DFT results

[PBE] AlGa2PAs2 [P1]: E_f = -0.4 eV per atom
[PBEsol] SrLaI4 [C2/c] (remark: doubtful: it includes the strain energy of another functional's geometry): E_f = -1.9 eV per atom